Simulation summary

α-cristobalite SiO2(101) with 4.9 single silanols per nm², band of the umbrella of CH3 bonded to C (mixed with the wag of CH2 bonded to C and N; 3 modes per cell) at the reacting site after the step O-H* + Hf(NEtMe)4 → O-Hf(NEtMe)3* + HNEtMe, 1.6 nm² cell by r2SCAN+rVV10 (remark: the product may have lower forms) => contrib. of named motion to band 64 %
pristine Si(001)(2×1), band of the symmetric Si-Cl stretch of Cl bonded to Si (mixed with the motion of the slab's own bonds; Si-Si stretch of Si bonded to three Cl and Si; one mode per cell) at the reacting site after the step SiHCl3(g) → SiCl3* + H* (at the two atoms of one dimer (bare Si and bare Si)), 2.4 nm² cell by r2SCAN+rVV10 (remark: the product may have lower forms; less sure, as it couples to atoms that were held) => contrib. of named motion to band 32 %
AlN(10-10) with OH and H coadsorbed one per site on all first-layer Al and N atoms respectively, band of the torsion of OH bonded to Al (6 modes per cell), 0.9 nm² cell by r2SCAN+rVV10 (remark: less sure, as it couples to atoms that were held) => contrib. of named motion to band 77 %